Calculated properties

Crystal & Space group & Case & Theory & Remark & Result \\
\hline
corundum (Al$_2$O$_3$) & - & gallium dopant on an aluminum site paired with a carbon dopant on an aluminum site (Ga$_{Al}$–C$_{Al}$), charge +2, spin 1/2, about C1 symmetry, nucleus: O with 3 Al at 1.86 to 2.02 Å, with the most spin & PBEsol on HSE06 geometries & - & ¹⁷O isotropic hyperfine coupling constant -23.9 MHz; anisotropic ¹⁷O hyperfine coupling constant b (A∥ = a + 2b) -83.5 MHz; electric quadrupole interaction constant eQV_zz/h of O-17 -7.61 MHz; integrated spin magnetization in the atom's Voronoi volume 0.540 electrons \\
α-quartz GeO$_2$ & P3$_1$21 & yttrium dopant on a germanium site paired with a fluorine dopant on an oxygen site (Y$_{Ge}$–F$_{O}$), charge -1, spin 1/2, about C1 symmetry, nucleus: O with 2 Ge at 1.74 to 1.77 Å, 1.77 Å from the atom with the most spin & DFT-HSE06 & this charge is never the stable one & ¹⁷O isotropic hyperfine coupling constant -33.1 MHz; anisotropic ¹⁷O hyperfine coupling constant b (A∥ = a + 2b) -11.0 MHz; electric quadrupole interaction constant eQV_zz/h of O-17 -7.42 MHz; EFG asymmetry parameter η 0.61; integrated spin magnetization in the atom's Voronoi volume 0.062 electrons; site-projected net spin of s character (PAW sphere) 0.004 electrons \\
HfSiO4 & I41/amd & La on Hf's site next to a vacancy of O, charge -2, spin 1/2, about Cs symmetry, nucleus: O with 1 Si at 1.60 Å, 1 Hf at 2.06 Å and 1 La at 2.62 Å, 4.63 Å from the atom with the most spin & PBEsol on HSE06 geometries & - & ¹⁷O isotropic hyperfine coupling constant -6.93 MHz; anisotropic ¹⁷O hyperfine coupling constant b (A∥ = a + 2b) -0.68 MHz; electric quadrupole interaction constant eQV_zz/h of O-17 -3.23 MHz; integrated spin magnetization in the atom's Voronoi volume 0.006 electrons \\
hexagonal La$_2$O$_3$ & - & zirconium dopant on a lanthanum site paired with a silicon dopant on a lanthanum site (Zr$_{La}$–Si$_{La}$), charge +1, spin 1/2, about Cs symmetry, nucleus: O with 5 La at 2.45 to 2.89 Å, 3.31 Å from the atom with the most spin, mean of 2 alike & DD-PBE0 on HSE06 geometries & this charge is never the stable one & ¹⁷O isotropic hyperfine coupling constant -6.82 MHz; anisotropic ¹⁷O hyperfine coupling constant b (A∥ = a + 2b) -1.29 MHz; electric quadrupole interaction constant eQV_zz/h of O-17 0.95 MHz; integrated spin magnetization in the atom's Voronoi volume 0.016 electrons \\
periclase (MgO) & - & nitrogen dopant on an oxygen site paired with a nitrogen dopant on an oxygen site (N$_{O}$–N$_{O}$), charge -1, spin 1/2, about D2h symmetry, nucleus: O with 6 Mg at 2.10 to 2.13 Å, 3.01 Å from the atom with the most spin, mean of 2 alike & r2SCAN on HSE06 geometries & in a test radical the isotropic part was over 25% off the all-electron value & ¹⁷O isotropic hyperfine coupling constant -8.29 MHz; anisotropic ¹⁷O hyperfine coupling constant b (A∥ = a + 2b) -3.79 MHz \\
low quartz (SiO$_2$) & - & germanium dopant on a silicon site paired with a gallium dopant on a silicon site (Ge$_{Si}$–Ga$_{Si}$), charge +1, spin 1, about C1 symmetry, nucleus: O with 2 Si at 1.59 to 1.64 Å, 4.88 Å from the atom with the most spin & DD-PBE0 on HSE06 geometries & - & ¹⁷O isotropic hyperfine coupling constant -1.81 MHz; anisotropic ¹⁷O hyperfine coupling constant b (A∥ = a + 2b) -4.45 MHz; electric quadrupole interaction constant eQV_zz/h of O-17 -5.28 MHz; integrated spin magnetization in the atom's Voronoi volume 0.044 electrons \\
baddeleyite (ZrO$_2$) & - & niobium dopant on a zirconium site paired with a nitrogen dopant on an oxygen site (Nb$_{Zr}$–N$_{O}$), charge -1, spin 1/2, on the O site with 4 Zr at a mean 2.21 Å, about C1 symmetry, nucleus: O with 3 Zr at 2.13 to 2.25 Å and 1 Nb at 2.28 Å, 2.28 Å from the atom with the most spin & r2SCAN on HSE06 geometries & in a test radical the isotropic part was over 25% off the all-electron value & ¹⁷O isotropic hyperfine coupling constant -3.79 MHz; anisotropic ¹⁷O hyperfine coupling constant b (A∥ = a + 2b) -2.83 MHz \\
tetragonal SrTiO$_3$ & - & technetium dopant on a titanium site (Tc$_{Ti}$), charge +2, spin 1/2, about C1 symmetry, nucleus: O with 1 Tc at 1.82 Å, 1 Ti at 2.21 Å and 2 Sr at 2.73 Å, 1.82 Å from the atom with the most spin & DFT-HSE06 & some of the distortion may be the host's own & ¹⁷O isotropic hyperfine coupling constant 2.84 MHz; anisotropic ¹⁷O hyperfine coupling constant b (A∥ = a + 2b) -2.35 MHz; electric quadrupole interaction constant eQV_zz/h of O-17 -0.96 MHz; EFG asymmetry parameter η 0.67; integrated spin magnetization in the atom's Voronoi volume -0.030 electrons; site-projected net spin of s character (PAW sphere) -0.001 electrons \\
ordered Hf$_{0.5}$Zr$_{0.5}$O$_2$ & Pc & yttrium dopant on a hafnium site (Y$_{Hf}$), polar orthorhombic phase, Hf and Zr in alternate (001) planes, charge +1, spin 1, about C1 symmetry, nucleus: O with 2 Zr at 2.11 to 2.16 Å, 1 O at 2.29 Å and 1 Y at 2.35 Å, 4.38 Å from the atom with the most spin & r2SCAN on HSE06 geometries & a lower, rearranged state exists; the defect's images may have set the spin's place; in a test radical the isotropic part was over 25% off the all-electron value & ¹⁷O isotropic hyperfine coupling constant -38.5 MHz; anisotropic ¹⁷O hyperfine coupling constant b (A∥ = a + 2b) -38.5 MHz \\
InGaZnO$_4$ & P2/m & rhodium dopant on a gallium site (Rh$_{Ga}$), Ga and Zn ordered in rows, charge 0, spin 1, about Cs symmetry, nucleus: O with 1 Rh at 2.01 Å and 3 In at 2.21 to 2.24 Å, 2.01 Å from the atom with the most spin & DFT-HSE06 & - & ¹⁷O isotropic hyperfine coupling constant -0.91 MHz; anisotropic ¹⁷O hyperfine coupling constant b (A∥ = a + 2b) 1.73 MHz; electric quadrupole interaction constant eQV_zz/h of O-17 -3.45 MHz; EFG asymmetry parameter η 0.08; integrated spin magnetization in the atom's Voronoi volume 0.007 electrons; site-projected net spin of p character (PAW sphere) -0.001 electrons \\
cassiterite (SnO$_2$) & - & copper dopant on a tin site (Cu$_{Sn}$), charge 0, spin 3/2, about C2v symmetry, nucleus: O with 1 Cu at 1.92 Å and 2 Sn at 2.05 Å, 1.92 Å from the atom with the most spin & DFT-HSE06 & the ground state is unsure & ¹⁷O isotropic hyperfine coupling constant -27.3 MHz; anisotropic ¹⁷O hyperfine coupling constant b (A∥ = a + 2b) -9.31 MHz; electric quadrupole interaction constant eQV_zz/h of O-17 7.86 MHz; EFG asymmetry parameter η 0.32; integrated spin magnetization in the atom's Voronoi volume 0.162 electrons; site-projected net spin of s character (PAW sphere) 0.011 electrons \\
beta-Ga2O3 & C2/m & Ca on Ga's site next to Zn on Ga's site, charge -1, spin 1/2, on the Ga site with 4 O at a mean 1.84 Å and the Ga site with 6 O at a mean 2.00 Å, about C1 symmetry, nucleus: O with 1 Ga at 1.86 Å, 1 Zn at 1.97 Å and 1 Ca at 2.24 Å, with the most spin & PBEsol on HSE06 geometries & - & ¹⁷O isotropic hyperfine coupling constant -29.1 MHz; anisotropic ¹⁷O hyperfine coupling constant b (A∥ = a + 2b) -85.7 MHz; electric quadrupole interaction constant eQV_zz/h of O-17 -7.41 MHz; integrated spin magnetization in the atom's Voronoi volume 0.565 electrons \\